LaCo4Al3 (R-3m, #166) by PET-OMat-S (machine-learned potential) => average volume per atom 14.6 A^3/atom
lanthanum oxyselenide (P-3m1, #164), under 1 GPa pressure by r²SCAN => lowest optical-branch frequency at the BZ center (negative for an imaginary mode) 103.7 cm^-1, mean κ_lat (T = 300 K) 11.22 W m⁻¹ K⁻¹, lattice contribution to the thermal conductivity normal to the c axis at 300 K 11.94 W m⁻¹ K⁻¹, lattice thermal conductivity κL along c at 300 K 9.789 W m⁻¹ K⁻¹, average lattice thermal conductivity of the isotopically pure crystal at 300 K 11.47 W m⁻¹ K⁻¹
ordered ZnSe0.5Te0.5 (P-4m2, #115), uniaxially strained by +1.5% along [001] by CHGNet 0.3.0 (machine-learned potential) => average volume per atom 26.6 A^3/atom
Ga3Al2AsSb4 (R3m, #160) by MS1 => mean density of states in a window of roughly ±0.2 eV centred on EF 0.032 states/eV per atom
ScMoN3 (Ama2, #40) by PET-MAD-S 1.6 (machine-learned potential) => lowest optical-branch frequency at the BZ center (negative for an imaginary mode) 103.1 cm^-1, mean κ_lat (T = 300 K) 7.543 W m⁻¹ K⁻¹, average lattice thermal conductivity of the isotopically pure crystal at 300 K 7.607 W m⁻¹ K⁻¹
MgS (P63/mmc), on the lattice of MgSe by DSH => calculated energy gap 4.03 eV
TiPtCu (P-6m2, #187) by BLYP => E_form -0.51 eV/atom
BaCa2SeO6 (R-3, #148), under biaxial strain of -2% in the (0001) plane by PBE0 => calculated Eg^dir 5.892 eV, E(ε) − E(0) 9.098 meV per atom, average in-plane stress (tensile positive) -5.316 GPa
BAl4Sb5 (I-4, #82) by GGA-PBEsol => polycrystalline shear wave velocity 2.748 km/s, elastic-constant Debye temperature TD 305.0 K
Sr2PdPtAg2Ge4 (C222, #21) by r²SCAN+rVV10 (remark: doubtful: it includes the strain energy of another functional's geometry) => E_form -0.55 eV/atom
MgCd2ZnSO3 (Pm, #6) by GGA-PBEsol (remark: without LO-TO splitting) => highest phonon wavenumber at q = 0 (without LO–TO splitting) 519 cm^-1
Hf4ZnGaC2 (P-6m2, #187) by TPSS => average volume per atom 16.2 A^3/atom
CsSnH (Ama2), +2.25% shear strain between [010] and [100] by GGA-PBEsol => calculated energy gap 0.59 eV
Ti2ZnAl3 (R-3m, #166) by PET-OMat-S (machine-learned potential) (remark: without LO-TO splitting) => highest phonon wavenumber at q = 0 (without LO–TO splitting) 520 cm^-1
LiSb3O4Cl2 (Amm2), +2% biaxial strain in the (100) plane by PBE0 => lowest optical-branch frequency at the BZ center (negative for an imaginary mode) 60.37 cm^-1
SrSnP2O8 (P-3) by HISS+SOC => electron effective mass m* 0.58 m_e
Sc3Ir3Rh3AlGa2 (Imm2, #44) by MACE-MPA-0 (machine-learned potential) => average volume per atom 15.2 A^3/atom
BaHfSb2 (C2/m, #12) by optPBE-vdW => mean density of states in a window of roughly ±0.4 eV centred on EF 0.263 states/eV per atom
InAl2N3 (P3m1, #156), under biaxial strain of +0.75% in the (10-10) plane by r²SCAN => c 16.05 Å, volumetric mass density 4.793 g/cm^3, average nearest-neighbor distance 1.927 Å, distance from indium to the closest atom in its first coordination shell 2.082 Å, longest center-to-vertex distance in the In coordination polyhedron 2.200 Å, strain component in the direction normal to (10-10) -0.517 %
Hf3ScTi4As4 (I4mm, #107), same cell size and shape as Hf3ScTi4P4 by r²SCAN => average nearest-neighbor distance 2.632 Å, average distance from the As site to its 9 nearest neighbors 2.662 Å
ordered ScP0.25As0.75 (Cmmm, #65) by r²SCAN => average volume per atom 20.1 A^3/atom
Rb2Ca2AsSb (P4mm, #99) by GGA-PBEsol => average volume per atom 36.8 A^3/atom
LiIrSe2 (R-3m, #166), same cell size and shape as LiIrS2 by r²SCAN (remark: without LO-TO splitting) => highest phonon wavenumber at q = 0 (without LO–TO splitting) 288 cm^-1
SrBiPO6 (P312, #149) by MACE-MPA-0 (machine-learned potential) => E_form -1.96 eV/atom